{"formula": "CdCl2-type CoCl₂", "xc": "optB88-vdW", "remark": "in its own antiferromagnetic order", "total magnetic moment per atom [μB/atom]": 0.00}